Q: What does LAK on r2SCAN geometries give for a Ga atom (bonded to 4 O; 3.54 Å from the defect) at an O vacancy holding two H (charge +2; as one H on metal and a hydroxyl; the missing O was bonded to 4 In; nearest metals In at 2.1 Å, In at 2.3 Å, In at 2.3 Å, In at 2.6 Å and Ga at 3.5 Å) in amorphous oxide with a metal composition of In:Ga:Zn = 3:1:2 (remark: such values missed their lab check; a learned potential made the glass)?
A: The nuclear quadrupole coupling constant C_Q of ⁷¹Ga is 24.1 MHz.

Task: estimate the RPBE on r2SCAN+rVV10 geometries result for the Pt(111)/wz-Al0.67Sc0.33N(0001)/Pt(111) heterostructure under short-circuit conditions (8 cation planes thick, ordered alloy with zigzag chains of the rarer cation, fcc Pt strained to fit the film, abrupt single-domain model, polarized from bottom to top, with one added N atom in the layer of cation plane 3 from the bottom, one per 55 Å², neutral cell) (remark: not checked against measurements).
Answer: uncorrected formation energy of the extra N referenced to N2 at 0 K 3.44 eV

Task: estimate the PBE0-D3(BJ) on r2SCAN+rVV10 geometries result for the reaction Zn-O + H2 → Zn-H + H-O of one molecule with one Zn-O bond in a-InGaZnO4 (attack at Zn in 5-fold O coordination, breaking a typical 2.05 Å bond to O, which has 2 In and 2 Zn nearest neighbors and bond angles of 94°, 101° and 118° with that bond) (remark: barely checked against measurements; a learned potential made the glass; probably about 0.2 eV too low, to judge by coupled cluster on molecules; the search is unsure in glasses with a metal; reducing the cations instead may be far more favourable).
Answer: relative TS energy ΔETS (w.r.t. the gas-phase reactant and guest-free glass) 1.58 eV and energy barrier relative to the most stable pre-reaction complex at the bond 0.39 eV

Task: estimate the r2SCAN+rVV10 result for the reaction O-Sb(OEt)2* → O-Sb(OH)(OEt)* + CH2=CH2 (alkene elimination; following O-H* + Sb(OEt)3 → O-Sb(OEt)2* + EtOH; the grafted Sb is bonded to one O of the surface) on α-cristobalite SiO2(101) with 4.9 Q3 silanols (single Si-OH) per nm² (surface cell area 1.63 nm²).
Answer: zero-point energy difference between transition state and initial state -0.19 eV and change in the reaction energy on including ZPE, with the products fully separated -0.16 eV

Task: estimate the RPBE//r2SCAN+rVV10 result for the reaction O-Ga(NMe2)2* + H2O → O-Ga(NMe2)(OH)* + HNMe2 (co-reactant's ligand exchange; following O-H* + Ga(NMe2)3 → O-Ga(NMe2)2* + HNMe2; the grafted Ga is bonded to one O and one OH of the surface) on hydroxylated rutile-SnO2(110) carrying 4.7 terminal OH nm⁻² and 4.7 bridging OH nm⁻² (surface cell area 1.29 nm²) (remark: r2SCAN+rVV10 missed its lab check on barriers; a barrierless path may exist; a structure isn't fully relaxed; charge probably enters the slab's conduction band, so it's sensitive to the k-mesh and method; sensitive to the slab's thickness; the reference surface relaxed to a lower form; the starting surface has a lower form; the surface rearranged as it relaxed).
Answer: activation energy from the adsorbed state 0.52 eV

Task: estimate the HSE06 ΔSCF on r2SCAN geometries result for a Zn atom (with a share of the trapped electrons; neighbours O at 1.96 and 1.97 Å; nearest metal Zn at 2.42 Å; 1.66 Å from the defect) at an O vacancy with one H 4.2 Å away (charge -1; as H on metal; the missing O was bonded to 4 Zn; the metals nearest to the vacant site are Zn at 1.5 Å, Zn at 1.7 Å, In at 2.1 Å, Zn at 2.7 Å and Zn at 3.3 Å) in amorphous oxide with a metal composition of In:Ga:Zn = 1:1:4 (remark: not checked against measurements; a learned potential made the glass; it may ionize in a larger cell; metals trap two of the electrons, and in HSE06 such forms are almost never as stable as charge +1; without the cell's charged background, about 0.2 eV higher per unit of positive charge).
Answer: ΔBE(Zn 2p) relative to the Zn mean in the defect-free film -0.24 eV

Q: What does DFT-r2SCAN give for As on the Ga site in beta-Ga2O3 (C2/m, #12) (Ga site, CN = 6 (O), d_avg = 2.00 Å, M = 1 μB (q = +1), 0 μB (q = 0), metastable at q = +1) (remark: one charge is never the lowest (negative U); such values missed their lab check)?
A: The Franck–Condon energy EFC in final charge state +1, from the ground-state geometry of initial charge state 0 is 1.11 eV, the Huang–Rhys factor in charge state +1, starting from the geometry of charge state 0 is 24, the effective vibrational energy ħΩ of the charge +1 state along the +1/0 configuration coordinate is 39 meV, the Franck–Condon energy EFC in final charge state 0, from the ground-state geometry of initial charge state +1 is 1.08 eV, the Huang–Rhys factor in charge state 0, starting from the geometry of charge state +1 is 24 and the effective vibrational energy ħΩ of the charge 0 state along the +1/0 configuration coordinate is 38 meV.

Q: What does DFT-r2SCAN give for dissolved Ge in Ti5Si3 (P63/mcm) (rich limits set by the pure elements or spontaneous vacancies, ignoring other compounds) (remark: not checked against measurements)?
A: The Q_int (equilibrium, Ti-rich, from the most stable site) is 4.42 eV and the Q_int (equilibrium, Si-rich, from the most stable site) is 2.50 eV.